GeSi2N4 [Pm], C substituting for N (site 3 of 8), 1 in 16 by HSE06@PBE => theoretical largest gap near E_F 2.933 eV, theoretical energy gap between occupied and unoccupied states 2.064 eV, total spin magnetic moment of the cell 1 μ_B, largest on-site spin moment 0.236 μ_B
Ba2SnTiO6 [Fm-3m, No. 225], Fe-for-Ti substitution, 1-in-4 replacement by GGA-PBE => theoretical largest gap near E_F 0.646 eV, theoretical energy gap between occupied and unoccupied states 0.000 eV
iron trigallide [P4_2/mnm, No. 136] by HSE => theoretical largest gap near E_F 0.951 eV, theoretical energy gap between occupied and unoccupied states 0.951 eV
K2MnS2 [Ibam, No. 72], As-for-S substitution, 25% As doping by HSE (remark: not the ground state) => theoretical largest gap near E_F 1.415 eV, theoretical energy gap between occupied and unoccupied states 0.621 eV, total spin magnetic moment of the cell 9 μ_B, largest on-site spin moment 4.211 μ_B